Relaxed structures from a DFT study of the reaction Si2H6* → SiH3SiH2* + H* on Si-terminated C54-TiSi2(111) precovered with 10.3 CH3 per nm²

They can include metastable forms and reference structures, such as a clean host or a free molecule. Learned potentials proposed many of the starting structures, and made any amorphous part.

A slab (C14H42Si48Ti24), relaxed in rev-vdW-DF2 with the first 30 atoms held:
128
Lattice="11.8869 0 0 -3.2621 11.4608 0 0 0 27.5" pbc="T T F"
Si 0.07 2.651 6
Si 6.014 2.651 6
Si 2.945 6.471 6
Si 8.889 6.471 6
Si -0.123 10.292 6
Si 5.82 10.292 6
Si 3.042 1.896 6.934
Si 8.986 1.896 6.934
Si -0.026 5.716 6.934
Si 5.917 5.716 6.934
Si 2.849 9.536 6.934
Si 8.792 9.536 6.934
Ti 5.072 0.384 7.256
Ti 11.016 0.384 7.256
Ti 2.004 4.204 7.256
Ti 7.947 4.204 7.256
Ti -1.065 8.024 7.256
Ti 4.879 8.024 7.256
Ti -0.968 3.448 8.19
Ti 4.975 3.448 8.19
Ti 1.907 7.269 8.19
Ti 7.85 7.269 8.19
Ti -1.162 11.089 8.19
Ti 4.782 11.089 8.19
Si 1.062 1.936 8.512
Si 7.005 1.936 8.512
Si 3.937 5.757 8.512
Si 9.88 5.757 8.512
Si 0.868 9.577 8.512
Si 6.812 9.577 8.512
Si 0.947 5.053 9.44
Si 6.89 5.054 9.44
Si -2.1 8.816 9.431
Si 3.844 8.815 9.431
Si 3.976 1.208 9.488
Si 9.919 1.208 9.488
Si 2.908 3.472 9.711
Si 8.851 3.471 9.71
Si -0.116 7.253 9.748
Si 5.828 7.253 9.749
Si 2.696 11.065 9.711
Si 8.64 11.065 9.712
Si 0.02 2.716 10.5
Si 5.963 2.717 10.499
Si 2.819 6.419 10.568
Si 8.764 6.42 10.567
Si -0.291 10.303 10.724
Si 5.652 10.301 10.725
Ti 1.789 8.83 10.967
Ti 7.734 8.83 10.968
Ti -0.983 4.988 11.067
Ti 4.961 4.989 11.068
Ti 2.034 1.21 11.24
Ti 7.977 1.209 11.238
Ti 4.901 0.419 11.93
Ti 10.846 0.42 11.93
Ti 1.863 4.306 11.884
Ti 7.807 4.307 11.883
Ti -1.337 7.857 11.866
Ti 4.602 7.856 11.865
Si -2.358 10.218 12.247
Si 3.584 10.219 12.247
Si 3.898 2.885 12.304
Si 9.841 2.884 12.304
Si 2.236 6.975 12.797
Si 8.182 6.973 12.796
Si 0.271 2.538 13.007
Si 6.215 2.537 13.005
Si 0.156 5.995 13.232
Si 6.101 5.995 13.233
Si 0.546 8.631 13.219
Si 6.488 8.623 13.217
C 3.222 0.539 13.346
C 9.166 0.539 13.343
H 2.162 0.921 13.281
H 8.105 0.919 13.277
H 5.794 10.924 13.547
H -0.153 10.925 13.553
H 2.342 4.344 13.936
H 8.285 4.34 13.938
C 3.223 3.646 13.983
C 9.168 3.644 13.984
H -1.598 7.722 14.091
H 4.341 7.723 14.09
C -2.807 10.665 14.082
C 3.141 10.663 14.084
H 2.273 11.351 14.189
H 8.211 11.352 14.186
H 3.578 1.021 14.273
H 9.52 1.02 14.271
C 3.382 7.188 14.292
C 9.329 7.189 14.291
H 4.029 4.247 14.416
H 9.973 4.246 14.416
H 2.854 9.739 14.595
H 8.793 9.741 14.592
H -1.981 11.127 14.631
H 3.968 11.125 14.633
H 2.918 2.876 14.703
H 8.866 2.873 14.705
H 3.627 6.23 14.759
H 9.571 6.231 14.761
C 0.318 2.388 14.945
C 6.264 2.392 14.944
H 2.856 7.816 15.024
H 8.801 7.818 15.022
C 0.487 9.092 15.098
C 6.427 9.089 15.094
H 1.008 1.586 15.239
H 6.947 1.583 15.239
C 6.081 5.749 15.155
C 0.14 5.75 15.154
H 5.266 2.147 15.339
H 11.208 2.132 15.338
H 0.762 10.138 15.278
H 6.704 10.135 15.27
H 0.657 3.309 15.429
H 6.614 3.31 15.424
H -0.54 4.965 15.507
H 5.404 4.96 15.505
H 1.153 5.482 15.497
H 7.094 5.484 15.5
H -0.543 8.955 15.464
H 5.396 8.954 15.458
H -0.145 6.678 15.665
H 5.791 6.674 15.667
H 1.144 8.463 15.714
H 7.082 8.461 15.715
